{"compound": "PtIn₈P₇F₄₈", "space_group": "P1", "method": "r2SCAN", "mass density [g/cm3]": 3.87, "energy above the convex hull of competing phases [meV/atom]": 183, "E_coh [eV per atom]": 3.93}
{"compound": "CdZn₂Te₃ (cadmium zinc telluride)", "space_group": "Cc", "method": "the study of doping limits (r2SCAN+rVV10, against HSE06's band edges)", "EF − EV at the p-type doping limit [eV]": -0.49, "n-type pinning energy below the CBM [eV]": 0.24}
{"compound": "LiSbSe₂", "space_group": "I4₁/amd", "method": "r2SCAN+rVV10", "mass density [g/cm3]": 5.23, "energy above the convex hull of competing phases [meV/atom]": 0, "E_coh [eV per atom]": 3.16, "D(EF) [per eV per atom]": 0.03}
{"compound": "orthorhombic tin(II) tungstate", "method": "HSE06 with spin-orbit coupling where it matters, at 300 K", "m*_DOS,e (HSE06) [m_e]": 3.40}
{"compound": "Ti₈ON₃(201) slab", "space_group": "C2/m", "method": "r2SCAN", "surface energy σ [J/m²]": 1.9}
{"compound": "Ba₂SiSe₄", "space_group": "P2₁/m", "method": "r2SCAN+rVV10", "volume per atom [Å³ per atom]": 30}
{"compound": "CrZrTe₄ (chromium zirconium telluride)", "space_group": "P2/m", "method": "r2SCAN+rVV10", "exfoliation energy excluding the vdW contribution [meV/Å²]": 5.3}
{"compound": "Fe-Co-Al compound FeCo₆Al₃", "space_group": "P2₁/m", "system": "(010) surface plane", "method": "r2SCAN", "surface energy σ [J/m²]": 2.4}
{"compound": "In₃₁PtTe₁₆Se₃₂(001) slab", "space_group": "Cm", "method": "r2SCAN+rVV10", "surface energy σ [J/m²]": 0.5}
{"compound": "Sr3GeO5", "space_group": "I4/mcm", "method": "r2SCAN", "bulk modulus B0 [GPa]": 88}
{"compound": "ZnRuO₄ (zinc ruthenium oxide)", "space_group": "P2/c", "system": "phosphorus interstitial defect (Pᵢ)", "method": "r2SCAN", "excess volume of the cell with one added P atom over the pristine cell [Å3]": 10.0, "M_tot(host cell + one P atom) − M_tot(host cell) [μB]": 2.83}
{"compound": "Sc2GeO5", "space_group": "C2/c", "system": "(10-1) surface", "method": "r2SCAN", "E_vac − E_VBM [eV]": 7.6}